{"compound": "CH2CHCHO adsorbed on the Ru(0001) surface", "method": "rev-vdW-DF2", "shortest bond from adsorbate C to surface Ru [Å]": 2.15, "shortest bond from adsorbate O to surface Ru [Å]": 2.05, "longest C-H bond length within the adsorbate [Å]": 1.13, "longest C-C bond length within the adsorbate [Å]": 1.46, "C-O bond length within the adsorbate [Å]": 1.31}